Simulation summary

With r²SCAN, we obtain for Sc2Hf3Al (space group Cmmm) a number of electrons in occupied 3d states per Sc atom of 1.8, a mean energy of the filled scandium 3d states measured from the Fermi level of -1.21 eV, a number of electrons in occupied 5d states per Hf atom of 3.1, a mean energy of the filled hafnium 5d states measured from the Fermi level of -1.32 eV, a number of electrons in occupied 3p states per Al atom of 2.6 and a mean energy of the filled aluminum 3p states measured from the Fermi level of -2.21 eV.

With r²SCAN, we obtain for K3Sr2AmO6 (space group C2/m) a number of electrons in occupied 2p states per O atom of 5.0 and an occupied O 2p band center relative to the valence band maximum of -1.93 eV.

Calculations on Y2Pd4ZnGe3 (space group P-4m2) with r²SCAN yield a number of electrons in occupied 4d states per Y atom of 2.0, a mean energy of the filled yttrium 4d states measured from the Fermi level of -2.37 eV, a number of electrons in occupied 4d states per Pd atom of 9.3, a mean energy of the filled palladium 4d states measured from the Fermi level of -3.69 eV, a number of electrons in occupied 3d states per Zn atom of 10 and a mean energy of the filled zinc 3d states measured from the Fermi level of -7.43 eV.

With r²SCAN, we obtain for Sr2Ag6GaAl (space group C2/m) a number of electrons in occupied 4d states per Ag atom of 9.8, a mean energy of the filled silver 4d states measured from the Fermi level of -5.12 eV, a number of electrons in occupied 4s states per Ga atom of 1.5, a mean energy of the filled gallium 4s states measured from the Fermi level of -6.55 eV, a number of electrons in occupied 4p states per Ga atom of 3.1 and a mean energy of the filled gallium 4p states measured from the Fermi level of -2.21 eV.

With r²SCAN, we obtain for Ag2PbP2O7 (space group P-1) a number of electrons in occupied 4d states per Ag atom of 9.9, an occupied Ag 4d band center relative to the valence band maximum of -1.29 eV, a number of electrons in occupied 6s states per Pb atom of 1.9, an occupied Pb 6s band center relative to the valence band maximum of -5.47 eV, a number of electrons in occupied 6p states per Pb atom of 0.9 and an occupied Pb 6p band center relative to the valence band maximum of -4.07 eV.

Calculations on LaPtZn2Ge (space group Imm2) with r²SCAN yield a number of electrons in occupied 3d states per Zn atom of 9.9, a mean energy of the filled zinc 3d states measured from the Fermi level of -7.37 eV, a number of electrons in occupied 4s states per Ge atom of 1.5, a mean energy of the filled germanium 4s states measured from the Fermi level of -8.90 eV, a number of electrons in occupied 4p states per Ge atom of 3.4 and a mean energy of the filled germanium 4p states measured from the Fermi level of -2.97 eV.

Calculations on V9W4 (space group R-3m) with r²SCAN yield a number of electrons in occupied 3d states per V atom of 4.0, a mean energy of the filled vanadium 3d states measured from the Fermi level of -1.73 eV, a number of electrons in occupied 5d states per W atom of 5.0 and a mean energy of the filled tungsten 5d states measured from the Fermi level of -2.26 eV.

With r²SCAN, we obtain for Nb3V5Ir4B8 (space group Pm) a number of electrons in occupied 4d states per Nb atom of 4.2, a mean energy of the filled niobium 4d states measured from the Fermi level of -3.40 eV, a number of electrons in occupied 3d states per V atom of 3.9, a mean energy of the filled vanadium 3d states measured from the Fermi level of -2.49 eV, a number of electrons in occupied 5d states per Ir atom of 7.8 and a mean energy of the filled iridium 5d states measured from the Fermi level of -4.08 eV.